Computed values

cobalt lead hydride (CoPbH₃) [Cmcm, No. 63], -1.2% (010) biaxial strain / rVV10 / volume 11.6 Å³ per atom